Calculated properties

Compound; Symmetry; Case; Method; Remark; Result
beta-Ga₂O₃; C2/m; (Li_{Ga} + Sn_{Ga}) complex, charge +1, spin 1, on the Ga site with 4 O at a mean 1.84 Å and the Ga site with 6 O at a mean 2.00 Å, about Cs symmetry, nucleus: O with 3 Ga at 1.85 to 1.96 Å, 2.51 Å from the atom with the most spin, mean of 2 alike; r2SCAN on HSE06 geometries; in a test radical the isotropic part was over 25% off the all-electron value; "isotropic hyperfine parameter a for ¹⁷O -18.0 MHz; anisotropic ¹⁷O hyperfine coupling constant b (A∥ = a + 2b) -12.4 MHz"
hexagonal La2O3; P-3m1; Fe on La's site, charge +3, spin 2, about C1 symmetry, nucleus: O with 1 Fe at 1.70 Å and 3 La at 2.65 to 2.94 Å, 1.7 Å from the atom with the most spin; HSE06; "this charge is never the stable one; a lower, rearranged state exists"; "isotropic hyperfine parameter a for ¹⁷O -9.50 MHz; anisotropic ¹⁷O hyperfine coupling constant b (A∥ = a + 2b) 9.77 MHz; eQV_zz/h at the ¹⁷O nucleus -6.95 MHz; η 0.42; integrated spin magnetization in the atom's Voronoi volume 0.120 electrons; s-projected spin magnetization within the atom's PAW sphere 0.005 electrons"
corundum (Al₂O₃); -; (C_{O} + Zr_{Al}) complex, charge 0, spin 1/2, about C1 symmetry, nucleus: O with 4 Al at 1.86 to 1.97 Å, 2.63 Å from the atom with the most spin; HSE06; -; "isotropic hyperfine parameter a for ¹⁷O -23.1 MHz; anisotropic ¹⁷O hyperfine coupling constant b (A∥ = a + 2b) -5.24 MHz; eQV_zz/h at the ¹⁷O nucleus 2.16 MHz; η 0.40; integrated spin magnetization in the atom's Voronoi volume 0.034 electrons; s-projected spin magnetization within the atom's PAW sphere 0.003 electrons"
baddeleyite-type HfO₂; -; (La_{Hf} + Y_{Hf}) complex, charge -1, spin 1/2, about C1 symmetry, nucleus: O with 1 O at 2.13 Å, 3 Hf at 2.20 to 2.21 Å and 1 Y at 2.46 Å, 2.13 Å from the atom with the most spin; HSE06; this charge is never the stable one; "isotropic hyperfine parameter a for ¹⁷O -69.1 MHz; anisotropic ¹⁷O hyperfine coupling constant b (A∥ = a + 2b) -63.2 MHz; eQV_zz/h at the ¹⁷O nucleus -5.93 MHz; η 0.22; integrated spin magnetization in the atom's Voronoi volume 0.385 electrons; s-projected spin magnetization within the atom's PAW sphere 0.011 electrons"
low quartz (SiO₂); -; (Ge_{Si} + Liᵢ) complex, charge 0, spin 1/2, about C1 symmetry, nucleus: O with 1 Si at 1.60 Å and 1 Ge at 1.81 Å, 1.81 Å from the atom with the most spin; PBEsol on HSE06 geometries; this charge is never the stable one; "isotropic hyperfine parameter a for ¹⁷O -115 MHz; anisotropic ¹⁷O hyperfine coupling constant b (A∥ = a + 2b) -27.2 MHz; eQV_zz/h at the ¹⁷O nucleus -4.64 MHz; integrated spin magnetization in the atom's Voronoi volume 0.168 electrons"
cubic In₂O₃; -; Bi_{In}, charge +1, spin 1/2, on the In site with 6 O at a mean 2.19 Å, about C2 symmetry, nucleus: O with 3 In at 2.17 to 2.26 Å and 1 Bi at 2.23 Å, 2.23 Å from the atom with the most spin, mean of 2 alike; DD-PBE0 on HSE06 geometries; -; "isotropic hyperfine parameter a for ¹⁷O -51.5 MHz; anisotropic ¹⁷O hyperfine coupling constant b (A∥ = a + 2b) -17.5 MHz; integrated spin magnetization in the atom's Voronoi volume 0.105 electrons"
HfZrO₄; Pc; Rh_{Hf}, polar orthorhombic phase, Hf and Zr in alternate (001) planes, charge -2, spin 1/2, about C1 symmetry, nucleus: O with 1 Hf at 2.13 Å, 1 Rh at 2.13 Å and 2 Zr at 2.15 to 2.22 Å, 2.13 Å from the atom with the most spin; HSE06; -; "isotropic hyperfine parameter a for ¹⁷O -10.3 MHz; anisotropic ¹⁷O hyperfine coupling constant b (A∥ = a + 2b) -1.66 MHz; eQV_zz/h at the ¹⁷O nucleus -1.83 MHz; η 0.34; integrated spin magnetization in the atom's Voronoi volume 0.005 electrons; s-projected spin magnetization within the atom's PAW sphere 0.001 electrons"
rutile SnO₂; -; (N_{O} + Zn_{Sn}) complex, charge -2, spin 1/2, about C2v symmetry, nucleus: O with 3 Sn at 2.03 to 2.08 Å, 3.23 Å from the atom with the most spin, mean of 2 alike; PBEsol on HSE06 geometries; -; "isotropic hyperfine parameter a for ¹⁷O 2.69 MHz; anisotropic ¹⁷O hyperfine coupling constant b (A∥ = a + 2b) 0.27 MHz; eQV_zz/h at the ¹⁷O nucleus 6.24 MHz; integrated spin magnetization in the atom's Voronoi volume -0.003 electrons"
ZrSiO₄; I4₁/amd; V_{O}, charge +1, spin 1/2, about Cs symmetry, nucleus: O with 1 Si at 1.63 Å and 2 Zr at 2.16 to 2.23 Å, 3.51 Å from the atom with the most spin, mean of 2 alike; DD-PBE0 on HSE06 geometries; this charge is never the stable one; "isotropic hyperfine parameter a for ¹⁷O -5.11 MHz; anisotropic ¹⁷O hyperfine coupling constant b (A∥ = a + 2b) -2.39 MHz; eQV_zz/h at the ¹⁷O nucleus -2.45 MHz; integrated spin magnetization in the atom's Voronoi volume 0.025 electrons"
baddeleyite (ZrO₂); -; Tc_{Zr}, charge -3, spin 1, about C1 symmetry, nucleus: O with 1 Tc at 2.07 Å and 3 Zr at 2.09 to 2.25 Å, 2.07 Å from the atom with the most spin; r2SCAN on HSE06 geometries; "this charge is never the stable one; the ground state is unsure; in a test radical the isotropic part was over 25% off the all-electron value"; "isotropic hyperfine parameter a for ¹⁷O -7.45 MHz; anisotropic ¹⁷O hyperfine coupling constant b (A∥ = a + 2b) 2.63 MHz"
InGaZnO4; P2/m; W on In's site next to interstitial F, Ga and Zn ordered in rows, charge +1, spin 1/2, on the In site with 6 O at a mean 2.19 Å, about Cs symmetry, nucleus: O with 1 W at 2.02 Å, 1 Zn at 2.08 Å and 2 In at 2.23 to 2.24 Å, 2.02 Å from the atom with the most spin, mean of 2 alike; r2SCAN on HSE06 geometries; "sensitive to the k-mesh; in a test radical the isotropic part was over 25% off the all-electron value"; "isotropic hyperfine parameter a for ¹⁷O -12.3 MHz; anisotropic ¹⁷O hyperfine coupling constant b (A∥ = a + 2b) -4.90 MHz"
hafnon (HfSiO₄); -; Sn_{Hf}, charge +1, spin 1/2, about C1 symmetry, nucleus: O with 1 Si at 1.66 Å and 1 Hf at 2.12 Å, with the most spin; HSE06; -; "isotropic hyperfine parameter a for ¹⁷O -57.2 MHz; anisotropic ¹⁷O hyperfine coupling constant b (A∥ = a + 2b) -94.1 MHz; eQV_zz/h at the ¹⁷O nucleus -9.97 MHz; η 0.77; integrated spin magnetization in the atom's Voronoi volume 0.589 electrons; s-projected spin magnetization within the atom's PAW sphere 0.011 electrons"
cubic Y₂O₃; -; Zn_{Y}, charge 0, spin 1/2, on the Y site with 6 O at a mean 2.28 Å, about C1 symmetry, nucleus: O with 1 Zn at 2.21 Å and 3 Y at 2.26 to 2.35 Å, 3.08 Å from the atom with the most spin, mean of 2 alike; PBEsol on HSE06 geometries; a lower, rearranged state exists; "isotropic hyperfine parameter a for ¹⁷O -2.13 MHz; anisotropic ¹⁷O hyperfine coupling constant b (A∥ = a + 2b) -7.46 MHz; eQV_zz/h at the ¹⁷O nucleus -2.91 MHz; integrated spin magnetization in the atom's Voronoi volume 0.048 electrons"
wurtzite zinc oxide; -; Tc on the Zn site, charge +2, spin 1/2, about Cs symmetry, nucleus: O with 3 Zn at 1.95 to 1.97 Å and 1 Tc at 2.15 Å, 2.15 Å from the atom with the most spin; PBEsol on HSE06 geometries; "the ground state is unsure; rough, as it's sensitive to the k-mesh"; "isotropic hyperfine parameter a for ¹⁷O 2.83 MHz; anisotropic ¹⁷O hyperfine coupling constant b (A∥ = a + 2b) -1.66 MHz"
ZB InP; -; (O_{P} + V_{In}) complex, charge -1, spin 1/2, about Cs symmetry, nucleus: O with 3 In at 2.18 Å, part of the defect, 4.82 Å from the atom with the most spin; PBEsol on HSE06 geometries; -; "isotropic hyperfine parameter a for ¹⁷O 0.45 MHz; anisotropic ¹⁷O hyperfine coupling constant b (A∥ = a + 2b) -0.14 MHz; eQV_zz/h at the ¹⁷O nucleus 6.88 MHz; integrated spin magnetization in the atom's Voronoi volume 0.001 electrons"
rock-salt MgO; -; (B_{Mg} + B_{Mg}) complex, charge +1, spin 1/2, about C2 symmetry, nucleus: O with 1 B at 1.43 Å and 4 Mg at 2.01 to 2.41 Å, 1.43 Å from the atom with the most spin, mean of 2 alike; PBEsol on HSE06 geometries; this charge is never the stable one; "isotropic hyperfine parameter a for ¹⁷O -18.6 MHz; anisotropic ¹⁷O hyperfine coupling constant b (A∥ = a + 2b) -11.7 MHz; eQV_zz/h at the ¹⁷O nucleus -4.35 MHz; integrated spin magnetization in the atom's Voronoi volume 0.069 electrons"